Simulation summary

- α-cristobalite SiO2(101) with 4.9 single silanols per nm², etch step (*O)SiF(CH3)2 + HF(g) → *OH + SiF2(CH3)2(g) (HF breaking the last Si-O back bond), 1.63 nm² cell: HSE06-D3(BJ)//r2SCAN+rVV10 with a CCSD(T) cluster correction (remark: r2SCAN+rVV10 missed its lab check on barriers) activation energy from the adsorbed state 1.42 eV, barrier height relative to the separated reactants 0.80 eV, reverse barrier height measured from the adsorbed product state 1.23 eV